Computed values

ordered Hf0.5Zr0.5O2 [#7], V_O-V_Zr associate, polar orthorhombic phase, Hf and Zr in alternate (001) planes, charge -1, spin 1/2, on the O site with 1 Hf and 2 Zr at a mean 2.11 Å, about C1 symmetry, nucleus: O with 2 Hf at 2.09 Å, 1 O at 2.21 Å and 1 Zr at 2.73 Å, with the most spin / r²SCAN on HSE06 geometries (remark: this charge is never the stable one) / quadrupolar coupling constant χ of oxygen-17: -10.4 MHz / Voronoi atomic spin population ρ: 0.656 electrons
cubic In2O3, Si_In-O_i associate, charge 0, spin 1/2, on the In site with 6 O at a mean 2.19 Å, about C1 symmetry, nucleus: O with 1 Si at 1.68 Å and 3 In at 2.15 to 2.36 Å, 4.56 Å from the atom with the most spin / r²SCAN on HSE06 geometries (remark: this charge is never the stable one) / quadrupolar coupling constant χ of oxygen-17: -2.08 MHz / Voronoi atomic spin population ρ: 0.027 electrons
InGaZnO4 [P2/m], interstitial F next to interstitial H, Ga and Zn ordered in rows, charge +1, spin 1/2, about C1 symmetry, nucleus: O with 2 Ga at 1.81 to 2.07 Å and 1 Zn at 2.02 Å, 2.25 Å from the atom with the most spin / r²SCAN on HSE06 geometries (remark: a lower, rearranged state exists) / quadrupolar coupling constant χ of oxygen-17: -4.29 MHz / Voronoi atomic spin population ρ: 0.354 electrons
quartz (SiO2) [#154], C_O-P_Si associate, charge +1, spin 1, about C1 symmetry, nucleus: O with 1 P at 1.53 Å and 1 Si at 1.68 Å, 2.66 Å from the atom with the most spin / r²SCAN on HSE06 geometries / quadrupolar coupling constant χ of oxygen-17: -6.96 MHz / Voronoi atomic spin population ρ: 0.058 electrons